Computed values

[r2SCAN molecular dynamics] Si0.5Ge0.5(100)-2×1:H (one per dimer atom) after H→F exchange at 4.9 per nm², recoil ejection of Ge from the surface, kick along the outward normal to the Ge atom, which has 2 Ge-Si and 1 Ge-Ge bonds to the surface and lies 2.62 Å below the highest atom, 1.22 nm² cell at 0 K (remark: not checked against measurements; a weaker kick sends it skimming sideways, and might free it in the end): critical recoil energy = 7.36 eV, recoil threshold in units of the frozen-atom removal energy = 1.29
[HISS] interstitial N2 molecule in a-InGaZnO of composition In:Ga:Zn = 5:1:6, averaged over void-adjacent sites (remark: a learned potential made the glass; not checked against measurements; a lower hop is often missed; one hop doesn't show how mobile it is): lowest barrier for an elementary N2 migration step at charge 0 = 1.79 eV